Calculated properties

Q: What does TASK give for a 2D slab of nickel dioxide?
A: The electron affinity (EA) is 6.9 eV.

Q: What does DFT (LDA) give for a 2D slab of scandium(III) selenide (2L, parallel orientation, Se eclipsing Se)?
A: The electron affinity (EA) is 5.1 eV.

Q: What does DFT (LDA) give for a 2D slab of Ga₂TeSe (bilayer, one layer rotated by 180°, Se at the hollow site) (remark: doubtful)?
A: The electron affinity (EA) is 4.2 eV.

Task: estimate the hybrid DFT (HSE06) result for a 2D slab of SnAt₂ (2L, parallel orientation, At eclipsing At).
Answer: electron affinity (EA) 3.7 eV

Task: estimate the HSE06+D3 result for a sheet of BSe (two layers, turned 180°, Se over Se).
Answer: electron affinity (EA) 2.7 eV

Task: estimate the HSE06+D3 result for a 2D slab of Te₂Se (remark: doubtful).
Answer: electron affinity (EA) 4.8 eV

Task: estimate the v2-sregTM result for a 2D slab of Te₂As₂S (bilayer, one layer rotated by 180°, Te directly above S).
Answer: electron affinity (EA) 4.0 eV

Q: What does r2SCAN+D3(BJ) give for a 2D slab of Ag₂BrI (bilayer, one layer rotated by 180°, I directly above Ag) (remark: doubtful)?
A: The electron affinity (EA) is 4.6 eV.

Task: estimate the rVV10 result for a 2D slab of silicon disulfide.
Answer: electron affinity (EA) 5.3 eV

Task: estimate the DFT (LDA) result for a sheet of CaMgSbI.
Answer: electron affinity (EA) 3.9 eV

Task: estimate the r2SCAN+rVV10 result for a 2D slab of Ca₂In₂S₅ (2L, parallel orientation, S eclipsing S).
Answer: electron affinity (EA) 4.7 eV

Task: estimate the r2SCAN+D3(BJ) result for a sheet of VSe2H.
Answer: electron affinity (EA) 4.4 eV

Q: What does PBEsol+D3 give for a 2D slab of Po₂Bi₂S (2L, parallel orientation, Po eclipsing Po)?
A: The electron affinity (EA) is 4.4 eV.

Q: What does PBEsol+D3(BJ) give for a 2D slab of SrH₂S₂?
A: The electron affinity (EA) is 1.1 eV.

Task: estimate the r2SCAN+D3(BJ) result for a 2D slab of Mg₂Ga₂S₅ (bilayer, 180° twist, S on top of S).
Answer: electron affinity (EA) 3.8 eV

Q: What does HSE06+D3 give for a 2D slab of Sb₂SSe₂ (bilayer, one layer rotated by 180°, Se directly above S)?
A: The electron affinity (EA) is 4.8 eV.